Simulation summary

Within PBEsol on rescaled r2SCAN geometries, a freestanding 1.77 nm thick membrane with (111) surface orientation, made of CoSi [P2₁3] (28 atomic layers, unlike faces with the top one Co-terminated and cut 0.71 Å above the next Si layer) (remark: functionals differ widely on its moments) is found to have a density of states at the Fermi level of 0.493 states/(eV atom).